{"formula": "TiIr5", "sg": "Cmmm", "xc": "hybrid DFT (HSE06)", "calculated energy gap [eV]": 0.00}
{"formula": "cubic BAs", "case": "biaxially strained by +2% in the (110) plane", "xc": "HLE17", "calculated energy gap [eV]": 1.83, "expt.": "unstrained BAs (zincblende, F-43m): band gap 1.82 eV"}
{"formula": "Nb2CrMn", "sg": "Fm-3m, No. 225", "case": "-1% uniaxial deformation along [001]", "xc": "HISS", "calculated energy gap [eV]": 0.00}
{"formula": "Ba2Y2LiAg3", "sg": "I4mm, No. 107", "case": "-1.5% uniaxial deformation along [001]", "xc": "HISS", "calculated energy gap [eV]": 0.00}
{"formula": "kesterite MgCu2SnSe4", "case": "+4.5% [110]/[001] shear strain", "xc": "MS0", "remark": "doubtful: the gap is so narrow that the bands may be crossed or inverted", "calculated energy gap [eV]": 0.13}
{"formula": "ScGa2AlN4", "sg": "Cmmm, No. 65", "case": "biaxially strained by +2% in the (010) plane", "xc": "GW (G0W0@r²SCAN)", "calculated energy gap [eV]": 1.43}
{"formula": "RhMn", "sg": "Pm-3m, No. 221", "case": "keeping the RhGa lattice", "xc": "hybrid DFT (HSE06)", "calculated energy gap [eV]": 0.00}
{"formula": "Hf4Ga2CN", "sg": "P-3m1, No. 164", "case": "keeping the Ti4Ga2CN lattice", "xc": "HSE12s", "calculated energy gap [eV]": 0.00}